1. bare Ru(101̄0) slab, tetrakis(dimethylamido)hafnium adsorbed, 0.92 nm² cell: transition-state theory on r2SCAN+rVV10 (remark: crowded by its periodic images; its electronic state is in doubt; r2SCAN+rVV10's magnetism here may be an artefact) Arrhenius parameter Ea of molecular desorption at 250 °C 4.58 eV, log₁₀ of the Arrhenius prefactor for desorption of the intact molecule, in s⁻¹, at 250 °C 23.7, log10 of the rate coefficient for molecular desorption in s⁻¹ at 150 °C -30.9, log10 of the rate coefficient for molecular desorption in s⁻¹ at 250 °C -20.5, log10 of the rate coefficient for molecular desorption in s⁻¹ at 350 °C -13.4, log10 of the rate coefficient for molecular desorption in s⁻¹ at 450 °C -8.3
2. OH-terminated monoclinic HfO₂(1̄11) (2.3 terminal and 2.3 bridging OH nm⁻²), MoCl5 adsorbed on a full inhibitor layer of (dimethylamino)trimethylsilane (bound by SiMe3(NMe2) + H* → SiC3H9* + C2H7N; 3.1 per nm²), less one molecule per cell,, 1.31 nm² cell: transition-state theory on rev-vdW-DF2//r2SCAN+rVV10 (remark: not checked against measurements; the reference layer relaxed to a lower form; with estimated vibrations) Arrhenius parameter Ea of molecular desorption at 400 °C 0.88 eV, log10 of the rate coefficient for molecular desorption in s⁻¹ at 250 °C 10.7, log10 of the rate coefficient for molecular desorption in s⁻¹ at 400 °C 12.6
3. bare (100) face of TiN, Mo(CO)6 adsorbed on a full inhibitor layer of hexanethiol (bound by HexSH → C6H13S* + ½ H2; 5.6 per nm²), less one molecule per cell,, 1.78 nm² cell: transition-state theory on optB88-vdW//r2SCAN+rVV10 (remark: not checked against measurements; with estimated vibrations) Arrhenius parameter Ea of molecular desorption at 250 °C 0.60 eV, log10 of the rate coefficient for molecular desorption in s⁻¹ at 150 °C 9.3, log10 of the rate coefficient for molecular desorption in s⁻¹ at 250 °C 10.7, log10 of the rate coefficient for molecular desorption in s⁻¹ at 350 °C 11.6
4. bare Co(0001) slab, HfCl4 adsorbed on a full inhibitor layer of trimethoxy(propyl)silane (bound by Si(nPr)(OMe)3 → SiC6H15O3* + ½ H2; 1.4 per nm²), 1.47 nm² cell: transition-state theory on rev-vdW-DF2//r2SCAN+rVV10 (remark: not checked against measurements; the inhibitors move aside, over an unknown barrier; with estimated vibrations) Arrhenius parameter Ea of molecular desorption at 250 °C 2.03 eV, log10 of the rate coefficient for molecular desorption in s⁻¹ at 150 °C -7.9, log10 of the rate coefficient for molecular desorption in s⁻¹ at 250 °C -3.2, log10 of the rate coefficient for molecular desorption in s⁻¹ at 350 °C -0.1
5. bare W(110) slab, SiH3(NSi2H6) adsorbed on a full inhibitor layer of aniline (bound by aniline → C6H6N* + ½ H2; 2.7 per nm²), 1.48 nm² cell: transition-state theory on r2SCAN+rVV10 (remark: not checked against measurements; it binds more strongly between the inhibitors; with estimated vibrations) Arrhenius parameter Ea of molecular desorption at 250 °C 0.54 eV, log₁₀ of the Arrhenius prefactor for desorption of the intact molecule, in s⁻¹, at 250 °C 16.1, log10 of the rate coefficient for molecular desorption in s⁻¹ at 150 °C 9.7, log10 of the rate coefficient for molecular desorption in s⁻¹ at 250 °C 10.9, log10 of the rate coefficient for molecular desorption in s⁻¹ at 350 °C 11.7
6. amorphous SiO₂ with 4.1 OH per 100 Å² of surface, HfCl4 adsorbed on a full inhibitor layer of phenylphosphonic acid (bound by PhPO3H2 + OH* → PC6H6O3* + H2O; 3.4 per nm²), less one molecule per cell,, 1.45 nm² cell: transition-state theory on rev-vdW-DF2//r2SCAN+rVV10 (remark: not checked against measurements; one patch of a glass that a learned potential made; the slab has a lower form; with estimated vibrations) Arrhenius parameter Ea of molecular desorption at 250 °C 1.66 eV, log10 of the rate coefficient for molecular desorption in s⁻¹ at 150 °C -1.8, log10 of the rate coefficient for molecular desorption in s⁻¹ at 250 °C 2.0, log10 of the rate coefficient for molecular desorption in s⁻¹ at 350 °C 4.6
7. amorphous Al₂O₃ with 7.2 × 10¹⁴ F atoms/cm², bis(ethylbenzene)molybdenum adsorbed, 2.22 nm² cell: transition-state theory on r2SCAN+rVV10 (remark: not checked against measurements; a structure isn't fully relaxed; one patch of a glass that a learned potential made; the slab has a lower form) Arrhenius parameter Ea of molecular desorption at 250 °C 1.17 eV, log₁₀ of the Arrhenius prefactor for desorption of the intact molecule, in s⁻¹, at 250 °C 18.3, log10 of the rate coefficient for molecular desorption in s⁻¹ at 150 °C 4.3, log10 of the rate coefficient for molecular desorption in s⁻¹ at 250 °C 7.0, log10 of the rate coefficient for molecular desorption in s⁻¹ at 350 °C 8.8, log10 of the rate coefficient for molecular desorption in s⁻¹ at 450 °C 10.1
8. bare Cu(111) slab, tricarbonyl(trimethylenemethane)ruthenium adsorbed on a full inhibitor layer of imidazole (bound by imidazole → C3H3N2* + ½ H2; 6.1 per nm²), less one molecule per cell,, 1.48 nm² cell: transition-state theory on r2SCAN+rVV10 (remark: not checked against measurements; with estimated vibrations) Arrhenius parameter Ea of molecular desorption at 250 °C 0.48 eV, log₁₀ of the Arrhenius prefactor for desorption of the intact molecule, in s⁻¹, at 250 °C 17.6, log10 of the rate coefficient for molecular desorption in s⁻¹ at 150 °C 11.8, log10 of the rate coefficient for molecular desorption in s⁻¹ at 250 °C 12.9